Computed values

According to r2SCAN+U, MgCr2O2(PO4)2 (P1) has a magnetization of 0.28 T. At the r2SCAN level, Ti2CrNiRh2Al2 (P-4m2) shows a magnetization of 0.12 T and a spin polarization ratio at the Fermi level of -11 %. According to r2SCAN+rVV10, RbAmSe2 (R-3m) has a magnetization of 0.55 T and a spin polarization ratio at the Fermi level of 100 %. According to r2SCAN+rVV10, CuMnTe2 (P-4m2) has a magnetization of 0.43 T and a spin polarization ratio at the Fermi level of 100 %. According to r2SCAN, Na2SrUS4 (I-4m2) has a magnetization of 0.12 T. According to r2SCAN+U, AcFeSbO6 (P-31c) has a magnetization of 0.37 T. At the r2SCAN level, MoNi5Pt6 (Immm) shows a magnetization of 0.14 T and a spin polarization ratio at the Fermi level of -25 %. At the r2SCAN+rVV10 level, Cs2U2NpSe6 (C2/m) shows a magnetization of 0.26 T.